At the r2SCAN on r2SCAN+rVV10 geometries level, a surface Mo atom (bonded to H, O and 10 Mo, and to O of the adsorbate; 1.1 Å below the adsorbate-free surface's top heavy atom) beside reacted CF3COOH (split into C2F3O2 (on Mo) and H (on Mo)) on Mo(110) slab with a p(2×1) array of O adatoms in threefold-coordinated hollows (½ monolayer) (adsorption density 0.89 nm⁻²) (remark: other products may be lower) shows a Bader effective charge of molybdenum in the ground state of 0.68 e and a final-state Bader charge of Mo, including the core-hole charge of 0.22 e.